{"compound": "MnRe2FeB4", "space_group": "No. 6", "method": "HSE06", "remark": "doubtful", "ΔE_mix vs. Pm Mn3FeB4 and Pm Re3FeB4 [meV atom⁻¹]": -34.46}
{"compound": "Mn2ReFeB4", "space_group": "Pm", "method": "GGA-PBEsol", "ΔE_mix vs. Pm Mn3FeB4 and Pm Re3FeB4 [meV atom⁻¹]": -2.426, "Poisson's ratio (Hill)": 0.268, "polycrystalline P-wave velocity [km/s]": 7.347, "polycrystalline transverse sound velocity [km/s]": 4.138, "Debye temperature derived from elastic moduli [K]": 670.9}